First-principles data

Q: What does DFT-r2SCAN give for a neutral Au vacancy (next to 1 Au, 1 Cu and 6 Sn) in CoAu2CuSn4 (P3m1) (32-atom cell)?
A: The mean density of states in a window of roughly ±0.4 eV centred on E_F is 0.489 states/eV per atom.